Computed values

| Formula | Space group | Theory | Result |
|---|---|---|---|
| NaBa2LaS4 | P2/m | r²SCAN+rVV10 | effective mass of electrons in the [101] direction 0.36 m_e; effective mass of electrons along the crystallographic b axis 0.37 m_e; effective mass of electrons in the [10−1] direction 2.8 m_e |
| Y2ZnSb | Amm2 | r²SCAN+rVV10 | DOS at the Fermi level 0.62 per eV per atom |